DFT results

| Compound | Case | Functional | Remark | Result |
|---|---|---|---|---|
| bare (110) face of InP | N atom (bonded to 2 C and Si, and to In of the surface) of intact adsorbed SiMe2(NMe2)2, coverage = 0.68/nm2 | r2SCAN+rVV10 | - | length of the N–C bond 1.48 angstrom; length of the N–Si bond 1.83 angstrom; adsorbate–surface N–In bond length 2.38 angstrom; vertical position with respect to the top non-H surface atom prior to adsorption 1.8 angstrom |
| dehydrated a-SiO₂ surface carrying free OH groups (1.4 per nm²) alongside strained, exposed Si atoms | N atom (bonded to 2 C and Zr; one of 2 alike) of intact adsorbed Zr(NMe2)4, coverage = 0.69/nm2 | r2SCAN+rVV10 | one small patch, and a learned potential made the glass; the surface is metastable, as it has a lower form | length of the N–C bond 1.45 angstrom; length of the N–Zr bond 2.03 angstrom; vertical position with respect to the top non-H surface atom prior to adsorption 2.3 angstrom |
| Ir(111) with one fcc-bound O atom per four top-layer Ir atoms (2×2 periodicity) | N atom (bonded to 2 C and Si, and to Ir of the surface) of intact adsorbed SiH3(NMe2), coverage = 0.98/nm2 | r2SCAN+rVV10 | at best metastable, as a reacted form is lower | length of the N–C bond 1.49 angstrom; length of the N–Si bond 1.82 angstrom; adsorbate–surface N–Ir bond length 2.28 angstrom; vertical position with respect to the top non-H surface atom prior to adsorption 1.2 angstrom |